Computed values

With TASK, we obtain for a two-dimensional crystal of Y2OBr2 an electron affinity (EA) of 3.6 eV.
Calculations on WMo2SSe5 (space group Cm) with rev-vdW-DF2 yield a V/N of 20 Å³ per atom.
Calculations on Te on the Cl site (Te_{Cl}) (site 6 of 6) in AlICl6 (space group P21) (1 out of 24) with DSH yield a computed largest gap near EF of 3.032 eV, a computed ε(lowest unoccupied) − ε(highest occupied) of 3.032 eV, a total spin magnetic moment of the cell of 1 Bohr magnetons and a largest atomic spin magnetic moment of 0.520 Bohr magnetons.
With GAM, we obtain for neutral interstitial H (H_{i}) in CrIr2Zn (space group P4/mmm) (32-atom supercell, referenced to the pure elements) (remark: doubtful: it includes the strain energy of another functional's geometry) a ΔEf of 0.5 eV.
With r²SCAN, we obtain for a (010)-oriented SrRh2Bi2 surface (space group P21/m) (9.5 Å slab) (remark: doubtful: the cells may differ in a second way, such as a distortion that only some of them made, so their differences needn't come from the stated change) a surface formation energy of 0.7 J/m².
With rVV10, we obtain for Ge2PtS2Te2 (space group C2/m) a V/N of 25 Å³ per atom.
Calculations on a (110)-oriented LaZnAl surface (space group C2/m) (7.9 Å slab) with r²SCAN yield a density of electronic states g(E) within roughly 0.2 eV on either side of the Fermi level of 0.744 states/eV per atom.
With r2SCAN+SOC, we obtain for a (100)-oriented LaAu2GaSn surface (space group P4/nmm) (9.1 Å slab) a surface formation energy of 1.0 J/m².
Calculations on a (101)-oriented AgCu3 surface (space group P4/nmm) (8.0 Å slab) with vdW-DF3-opt2 yield a work function of 4.7 eV.
With HSE, we obtain for a (010)-oriented FeBi2HfO6 surface (space group P21/c) (12.0 Å slab) an electron affinity (EA) of 2.8 eV.
Calculations on Tl substituting for Al in ZrIrNiAl (space group F-43m) (1 in 8) with rMS-RPBEl yield a density of electronic states g(E) within roughly 0.4 eV on either side of the Fermi level of 0.657 states/eV per atom.
With SG4, we obtain for the (100) surface of TiTa2Nb2 (space group C2/m) (20.0 Å film) (remark: doubtful: it includes the strain energy of another functional's geometry) a surface formation energy of 3.0 J/m².
Calculations on SrMgSi4 (space group P6/mmm) with vdW-DF2 yield a density of electronic states g(E) within roughly 0.4 eV on either side of the Fermi level of 0.449 states/eV per atom.
Calculations on the (100) surface of Y3Sn7 (space group Cmmm) (8.7 Å film) with r2SCAN+SOC yield a computed electronic band gap of 0.0 eV.
With LDA, we obtain for LiHTe (space group Pmc21) a V/N of 21 Å³ per atom.
With r2SCAN+SOC, we obtain for a neutral vacancy on the Sb sublattice (V_{Sb}) (9-fold site) in CaCu6Sb4 (space group P3) (33-atom supercell) a density of electronic states g(E) within roughly 0.4 eV on either side of the Fermi level of 0.354 states/eV per atom.
Calculations on a neutral Al vacancy (site 5 of 8) in Al8PAs3Sb4 (space group Pm) (32-atom cell) with HSE (remark: doubtful) yield a computed largest gap near EF of 0.508 eV, a total spin magnetic moment of the cell of 0.500 Bohr magnetons and a largest atomic spin magnetic moment of 0.276 Bohr magnetons.
Calculations on As on the Ti site (As_{Ti}) in 1T-TiSe2 (space group P-3m1) (1 out of 9) with r2SCAN-L yield a density of electronic states g(E) within roughly 0.4 eV on either side of the Fermi level of 0.271 states/eV per atom.
With r²SCAN, we obtain for a neutral Ni-on-Pd antisite (next to 2 Co, 4 Fe, 4 Ni and 2 Pd) in Fe3CoPd2Ni6 (space group Pm) (24-atom cell) an average outward movement of the atoms coordinating the defect site of -0.046 angstrom and a max. displacement of host atoms of 0.068 angstrom.
Calculations on Sb on the Se site (Sb_{Se}) in Au3VSe4 (space group P-43m) (1 out of 16) with r2SCAN+D3(BJ)-ATM yield a computed largest gap near EF of 0.566 eV and a computed ε(lowest unoccupied) − ε(highest occupied) of 0.000 eV.
Calculations on Pd on the Ru site (Pd_{Ru}) (site 1 of 4) in Ru4Rh3Co5 (space group P3m1) (25% Pd doping) with revTPSS yield a density of electronic states g(E) within roughly 0.4 eV on either side of the Fermi level of 1.218 states/eV per atom, a spin polarization near the Fermi level of -3.73 %, a total spin magnetic moment of the cell of 8.697 Bohr magnetons and a largest atomic spin magnetic moment of 1.804 Bohr magnetons.
Calculations on AuCoS2 (space group P63/mmc) with GGA-PBEsol yield a VRH shear modulus G of 45.90 GPa, a VRH-averaged elastic modulus E of 122.8 GPa, a second-order elastic constant C11 of 174.0 GPa, a second-order elastic constant C12 of 68.28 GPa and a second-order elastic constant C13 of 88.36 GPa.
With GGA-PBEsol, we obtain for Nb5V2CN6 (space group P3m1) a formation energy of -1.2 eV/atom.
Calculations on the (001) surface of SrMg2Ag (space group Cmcm) (8.4 Å film) with HSE yield a work function of 3.3 eV.